Compound  Case  Functional  Remark  Result
bare (111)-oriented silver surface  ordered monolayer of the phosphonic acid C4H11O3P (R-PO(OH)2 → RPO3H* + ½ H2, R = butyl)  r2SCAN+rVV10 on rev-vdW-DF2 geometries  not checked against measurements; a small difference, which magnifies errors  reaction energy per added molecule (on going from 3.47 to 3.97 per nm², negative if favourable) -2.0 eV; reaction energy per added molecule (on going from 3.97 to 4.63 per nm², negative if favourable) -1.1 eV
clean m-ZrO2(-111)  surface Zr atom (bonded to 6 O and H; 0.8 Å below the adsorbate-free surface's top heavy atom; one of 2 alike) beside reacted trisilylamine (split into SiH3 (on O) and H6NSi2 (on Zr)), coverage = 0.75/nm2  r2SCAN ΔSCF on r2SCAN+rVV10 geometries  its lab check passed, but had no case like this; other products may be lower; less sure for a transition metal in a compound  core-level Zr 3d5/2 binding-energy shift (relative to the substrate's own line) -0.14 eV; initial-state part of the Zr 3d5/2 shift (relative to the substrate's own line) -0.22 eV; final-state (screening) part of the Zr 3d5/2 shift (relative to the substrate's own line) 0.08 eV
a-In–Ga–Zn–O with cation ratio In:Ga:Zn = 1:3:6  O atom (bonded to 1 Ga and 2 Zn; to 1 Ga and 3 Zn without the defect; 2.74 Å from the defect) at an O vacancy (charge +2; the missing O was bonded to 1 Ga and 3 Zn; nearest metals Zn at 2.0 Å, Zn at 2.5 Å, Zn at 2.7 Å, Ga at 2.8 Å and Ga at 3.1 Å)  LAK on r2SCAN geometries  such values missed their lab check; a learned potential made the glass; includes a lasting rearrangement of the glass  quadrupole coupling C_Q of ¹⁷O 3.85 MHz
gas-phase dissociation Hf(SMe)4 → Hf(SMe)3 + SMe  -  r2SCAN-D4//ωB97X-D3(BJ)  not checked against measurements  bond dissociation energy at 0 K 3.89 eV
W (110), bare  reaction Hf(NMe2)4 → C8H23HfN4* + H* (by C-H scission; Hf(NMe2)4 = tetrakis(dimethylamido)hafnium) at a full inhibitor layer of C6H6 (bound by C6H6 → C6H5* + ½ H2; 2.7 per nm²), supercell area of 1.48 nm²  rev-vdW-DF2//r2SCAN+rVV10  not checked against measurements; a product has no bond to the surface, and might desorb  reaction energy (from the separated reactants to the adsorbed products) 0.30 eV
GaMe3 adsorbed on Ir(111), with a quarter layer of O in fcc hollows (2×2)  molecular adsorption, coverage 0.98 nm⁻²  rev-vdW-DF2  not checked against measurements; at best metastable, as a reacted form is lower in r2SCAN+rVV10  adsorption energy (negative if bound) -0.72 eV
H–Cl pair (neutral atoms, isolated)  lowest electronic state found, interaction energy divided by the bare nuclear Coulomb repulsion  scalar-relativistic r2SCAN  not checked against measurements  screening function (0.6 Å apart) 0.0765; screening function (0.7 Å apart) 0.0427; screening function (0.8 Å apart) 0.0185; screening function (0.9 Å apart) 0.00156; screening function (1 Å apart) -0.00995; screening function (1.1 Å apart) -0.0174
amorphous HfO2 surface at a coverage of 6.7 OH per nm²  surface O atom (bonded to 3 Hf; 3.9 Å below the adsorbate-free surface's top heavy atom) beside reacted HCl (split into Cl (on Hf) and H (on O)), coverage = 0.84/nm2  r2SCAN on r2SCAN+rVV10 geometries  one small patch, and a learned potential made the glass; other products may be lower  Bader charge of O (ground state) -1.27 e; Bader charge of O (with the core hole, counting its charge) -0.78 e
Rh4 cluster adsorbed on clean ZrN(100)  most stable cluster geometry obtained, surface reaction not included  r2SCAN+rVV10  this method missed its lab check; the program warned about an electronic state  energy to detach one atom as an isolated adatom 0.50 eV
adsorbed Al(N(CH3)2)Br on Al3Sc(111) with mixed Al/Sc termination  -  rev-vdW-DF2  -  net Bader charge on the adsorbate -0.42 e; work function change on adsorption (one adsorbate per 1.16 nm²) 0.07 eV; highest harmonic wavenumber of the adsorbate 2976 cm-1
the reaction Co(acac)3(g) + 2 SiCl4(g) + 5/2 H2(g) → CoSi2(s) + 2 CH2CO(g) + 7/2 C2H4(g) + 4 CO(g) + 8 HCl(g)  acac: acetylacetonate  ωB97M(2) with measured sublimation enthalpies and rev-vdW-DF2's formation energy of the solid  the same calculation in ωB97M-V missed its lab check  reaction enthalpy at 298 K 13.59 eV
amorphous Al2O3 network  one Ar atom, most favorable site in one cell, center to nearest glass atom 2.37 Å before insertion, shortest contact after insertion 2.71 Å for Ar–Al  r2SCAN+rVV10  not checked against measurements; a learned potential made the glass  solution energy (from the free gas, negative if bound) 0.76 eV; zero-point correction to the solution energy 0.03 eV
clean (010) face of orthorhombic NiSi (Pnma, shortest axis b)  surface Ni atom (bonded to H and 5 Si, and to Si of the adsorbate; 0.2 Å above the adsorbate-free surface's top heavy atom) beside intact adsorbed SiH3(NiPr2), coverage = 0.89/nm2  r2SCAN ΔSCF on r2SCAN+rVV10 geometries  its lab check passed, but had no case like this; the thin slab distorts; the surface is metastable, as it has a lower form; its calibration, in a metal, may not carry over  core-level Ni 2p3/2 binding energy (from the Fermi level, calibrated to one measured line) 853.25 eV
amorphous In-Zn oxide (In:Zn = 5:1)  In atom (neighbours O at 2.05, 2.07, 2.09 and 2.11 Å; H at 1.93 Å; nearest metal Zn at 3.11 Å; 1.93 Å from the defect) at interstitial H (charge -1; as H on metal; nearest metals In at 1.9 Å, In at 2.3 Å, Zn at 2.6 Å, Zn at 2.9 Å and In at 3.2 Å)  HSE06 on r2SCAN geometries  such values missed their lab check, which had only other elements; a learned potential made the glass; usually not the lowest form at this charge  quadrupole coupling C_Q of ¹¹⁵In 226 MHz; field-gradient asymmetry η 0.38
removal of residual Cl from SiO2 via Si–Cl cleavage by OH⁻(aq) in the cluster model Si(OSiH3)2(OH)-Cl  1 M etchant, +3 explicit H2O, direct reaction, no adduct formed  LC-ωPBE-D3(BJ)/SMD//B3LYP-D4  this method missed its lab check  Gibbs energy barrier at 25 °C (largest rise from the reactants or any minimum reached first) 53.0 kJ/mol; log10 of the Eyring rate per bond in s⁻¹ (25 °C, 1 mol/L of etchant) 3.5
the Σ77 (645)[11-2] symmetric tilt grain boundary in CsCl-type IrAl  -  DFT-PBEsol  not checked against measurements  work of separation 3.53 J/m²
an adatom of Ni on free-standing monolayer GaS  -  DFT-HSE06  such sites, shapes and spins missed their lab check  height of the Ni atom above the sheet's outer atomic plane (charge +1) 1.17 Å; Bader charge of the Ni atom (charge +1) 0.60 e; net spin moment (charge 0) 0.0 μB; distance from the Ni atom to its nearest neighbour, S (charge 0) 2.20 Å; Bader charge of the Ni atom (charge 0) 0.08 e; net spin moment (charge -1) 1 μB
reaction Ru(cyclo[C(CHCH3)CHCHCHCH])(dmpd)* → Ru(dmpd)* + cyclo[C(CHCH3)CHCHCHCH]* on Ru(0001)  dmpd: 2,4-dimethylpentadienyl  harmonic transition-state theory on RPBE//rev-vdW-DF2  the barrier may be far too high, as the path may not begin at the reactant's lowest pose  log10 of the forward rate constant in s⁻¹ (200 °C) 9.2; log10 of the forward rate constant in s⁻¹ (300 °C) 9.9; log10 of the forward rate constant in s⁻¹ (400 °C) 10.4; log10 of the backward rate constant in s⁻¹ (300 °C, per site at unit coverages) 3.5
zinc-blende-type GaN alloyed with Mg and Zr at cation fractions of 8.33% and 8.33%, respectively  fully relaxed Ga40Mg4Zr4N48 supercell, one special quasi-random structure  r2SCAN+rVV10  not checked against measurements  lattice constant a 4.547 Å
RhCl(PF3)2* → Rh(PF3)2* + Cl* on Rh(111) already carrying 3.8 × 10¹⁴ NH/cm²  A = 1.57 nm²  optB88-vdW//rev-vdW-DF2  the same calculation in rev-vdW-DF2 missed its lab check on clean surfaces' barriers  energy of the transition state relative to the gas-phase reactant -3.02 eV; energy of the transition state less that on the clean surface, both relative to the gas 0.31 eV
gaseous ZnMe(NHMe)  name: methyl(methylamido)zinc  r2SCAN-D4//ωB97X-D3(BJ)  not checked against measurements  vertical ionization energy 7.85 eV; adiabatic ionization energy 7.67 eV
lone Sn atom on a substrate-free pristine GaS single layer  -  rev-vdW-DF2 on r2SCAN+rVV10 geometries  not checked against measurements; assumes that the spin changes freely  barrier to pass through the sheet from where it lands 1.75 eV
Cu (111), bare  reaction 2 CH3S* → (CH3S)2 at a full inhibitor layer of methanethiol (bound by MeSH → CH3S* + ½ H2; 6.1 per nm²), supercell area of 1.48 nm²  transition-state theory on r2SCAN+rVV10  this method missed its lab check on layers' densities and losses; with estimated vibrations  log10 of the rate constant of desorption of the gaseous product in s⁻¹ (250 °C) 8.5
single Ta atom on unsupported 1H-phase WSe2 monolayer with one substitutional O at an upper-face Se site  most stable binding configuration  r2SCAN+rVV10  a lower state that displaces an atom of the sheet isn't counted  height above the sheet's mid-plane 1.55 Å; Bader charge of Ta 1.34 e; Hirshfeld moment of Ta 0.17 μB; net spin moment 1 μB; shortest Ta-O distance 1.97 Å; shortest Ta-W distance 2.41 Å